Computed values

* K4MgCdSn2 in P-6m2, barium-on-potassium substitution (next to 4 K, 3 Mg and 4 Sn), sublattice concentration 1/16: AM05 (remark: doubtful: it includes the strain energy of another functional's geometry) substitution energy -0.64 eV
* PdCu4Zn5 in P4/mmm, (110) surface plane, 8.3 Å thick: r²SCAN (remark: doubtful: the cells may differ in a second way, such as a distortion that only some of them made, so their differences needn't come from the stated change) film thickness t from the outermost nuclear positions 6.921 Å
* HfAgZn, thin (100)-oriented layer, thickness ≈ 8 Å, indices referred to the ordered cell, Au substituted for the outermost Ag: vdW-DF computed E_gap 0.00 eV
* Mn4SnO8 in C2/m: r2SCAN+rVV10 (remark: not the ground state) maximum site-projected spin moment 3.530 μB
* Nb3W3Mo2 in Immm: PBEsol heat of formation -0.09 eV/atom
* Pd4Cu3Sn2 in C2/m: mBEEF (remark: doubtful: it includes the strain energy of another functional's geometry) heat of formation -0.39 eV/atom
* AgAl5 in P3m1, germanium-on-aluminum substitution (site 6 of 10), sublattice concentration 1/40: vdW-DF2 density of electronic states g(E) within roughly 0.4 eV on either side of the Fermi level 0.373 states/eV per atom
* BaYIn2 in P4/mmm, (110) surface, 13.8 Å film: r²SCAN WF 3.12 eV
* Y3RhAl3Sn2 in P-62m, (10-10) surface, 18.6 Å film: PBEsol density of electronic states g(E) within roughly 0.2 eV on either side of the Fermi level 0.407 states/eV per atom
* BaLa3 in P4/mmm, (110) surface plane, 13.1 Å thick: PET-OMAD-S (machine-learned potential) γ_surf 0.38 J m⁻²
* CoCrP2 in P21/m, (010) surface plane, 6.1 Å thick: HSE06 computed E_gap 0.00 eV
* GeSbTe in Pnna, sheet, 2 layers: rVV10 ionisation energy 5.04 eV
* pyrite-type PdN2, neutral nitrogen-site vacancy, supercell size: 48 atoms, chemical potential limit: Pd-rich: r2SCAN+D3(BJ)-ATM (remark: doubtful) E_f 2.98 eV
* Nb2MoRu in P4/mmm, neutral ruthenium-site vacancy, supercell size: 32 atoms, reference: pure elements: r2SCAN+SOC (remark: doubtful: it includes the strain energy of another functional's geometry) E_f 2.84 eV
* enargite-type Cu3PS4, antimony-on-phosphorus substitution, sublattice concentration 1/8: LDA computed largest energy gap near the Fermi level 0.532 eV, computed HOMO-LUMO energy gap ΔEHL 0.532 eV
* Fe7GaAl4 in P-3m1, (10-10) surface plane, 10.5 Å thick: r²SCAN (remark: doubtful: it includes the strain energy of another functional's geometry) γ_surf 2.16 J m⁻²
* YLuH2O2S2 in Pm: PBEsol me* 1.47 m_e
* Mg3Pd4Al2 in P-3m1, silver-on-palladium substitution (8-fold site), sublattice concentration 1/16: r²SCAN substitution energy 1.41 eV
* Mo3Ni2N in P4132, neutral nickel-site vacancy, supercell size: 24 atoms, reference: pure elements: HSE06 (remark: doubtful: it includes the strain energy of another functional's geometry) E_f 2.43 eV
* GaB7In4P8As4 in Fmm2: r²SCAN ρ_calc 4.670 g cm⁻³, ⟨dNN⟩ 2.143 Å, unit cell dimension a 7.121 Å, cell length b 7.147 Å, unit-cell edge length c 32.20 Å, mean Ga–neighbor distance (4 nearest neighbors) 2.313 Å
* K3WO3F3 in R3, neutral oxygen-site vacancy, 30-site supercell: r²SCAN (remark: doubtful: a reported test of magnetic order or of stability may not show what is said of it) maximum displacement of a host atom from its unrelaxed position 0.833 Å
* CaNi3CuB in P6/mmm, Co substituting for Cu, 1 in 6: HISS density of electronic states g(E) within roughly 0.4 eV on either side of the Fermi level 0.242 states/eV per atom, spin polarisation of the electronic states near the Fermi level -2.32 %, net magnetic moment of the simulation cell (spin only) 2.811 μB, maximum site-projected spin moment 2.603 μB
* AgAlO2 in Pna21, (100) surface, 5.3 Å film: LDA electron affinity χ 4.18 eV
* FePt2 in I4/mmm, (110) surface plane, 9.6 Å thick: HSE06 magnetic moment per atom 1.38 Bohr magnetons per atom
* hexagonal Cu3P, silicon-on-phosphorus substitution, sublattice concentration 1/6: PBEsol density of electronic states g(E) within roughly 0.4 eV on either side of the Fermi level 0.176 states/eV per atom
* MgNiSi in P4/nmm: HSE06 computed E_gap 0.00 eV
* MgTi2O4 in I41/amd, lead-on-titanium substitution, sublattice concentration 1/8: HSE06 substitution energy 5.72 eV
* Bi2Ti2O7 in C2/m: SevenNet-0 (machine-learned potential) heat of formation -2.29 eV/atom
* CaMg2Ir in Cmcm, (010) surface plane, 10.2 Å thick: HSE06 (remark: doubtful) density of electronic states g(E) within roughly 0.2 eV on either side of the Fermi level 0.420 states/eV per atom
* AlGa3TeSeS2 in Cm: r2SCAN+D3(BJ) mean Ga–neighbor distance (4 nearest neighbors) 2.470 Å, mean Al–neighbor distance (4 nearest neighbors) 2.374 Å
* CoNiSi2 in P21, (100) surface plane, 13.2 Å thick: r²SCAN γ_surf 1.94 J m⁻²
* Ga2SeS in P-3m1, isolated sheet, 2 ML: r2SCAN+D3(BJ) electron affinity χ 3.79 eV